crystal  space group  theory  remark  energy of formation [eV/atom]  measured
rock-salt BaSe  Fm-3m  PBE+D3(BJ)  -  -2.1  formation enthalpy -364 kJ/mol (cubic)
Al1 Ru2 Ta1  P4/mmm  MACE-MPA-0 (machine-learned potential)  -  -0.7  -
C3 Ta2 Ti1  P-3m1  r2SCAN meta-GGA  -  -0.9  -
Al1 C1 Mo1 W1  P3m1  MACE-MPA-0 (machine-learned potential)  -  -0.1  -
Cd1 Pb2 S2 Se1  I4/mmm  r2SCAN meta-GGA  -  -0.7  -
TaWC  P3m1  BLYP+SOC  -  -0.3  -
Hf2ZrC3  I4/mmm  DFT (PBEsol)  -  -1.0  -
C3 Ti2 V1  I4/mmm  PET-OMAD-S (machine-learned potential)  -  -0.8  -
Ga1 N2 Sc1  R3m  PET-OMat-S (machine-learned potential)  -  -1.0  -
Li1 N2 P1  I-42d  PET-MAD-S 1.6 (machine-learned potential)  -  -1.0  -
Pb2SSe  P3m1  r2SCAN meta-GGA  -  -0.6  -
InGaBP3  Imm2  r2SCAN meta-GGA  -  -0.2  -
Cd1 Hg1 S2  P3m1  DFT (PBE)  -  -0.4  -
rubidium azide  P4/mmm  DFT-LDA  doubtful: it includes the strain energy of another functional's geometry  -0.4  RbN3 (I4/mcm): formation enthalpy -0.000751 eV/atom
Sr1 Zn5  P6/mmm  DFT (PBEsol)  -  -0.2  -
PtCuAl2  P-6m2  vdW-DF-C09  -  -0.4  -